First-principles data

compound, symmetry, system, theory, remark, ionization energy [eV]
monoclinic InGa5Te3Se3, Cm, "two-dimensional structure, 1 monolayer", DFT-LDA, doubtful, 5.32
Ga2AlAsTe3, Cm, "(010) surface, 4.1 Å film", r²SCAN, -, 5.77
orthorhombic bismuth indium selenide (BiInSe3), Pnma, "(010) face, 8.2 Å thick layer", GGA-PBEsol, -, 5.75
Pb2Sn4S3Se3, P2/m, "(110) surface, 10.8 Å film", HSEsol, -, 4.92
tetragonal barium chromium oxide (BaCrO4), I41/amd, "(100) face, 11.7 Å thick layer", HSE, -, 7.91
HgPF6Br, -, two-dimensional structure, GGA-PBEsol, doubtful, 9.85
monoclinic NaO2Br, P21/c, "(010) face, 17.0 Å thick layer", GGA-PBEsol, -, 4.67
indium lead fluoride (In2PbF4), -, two-dimensional structure, r2SCAN+rVV10, -, 5.52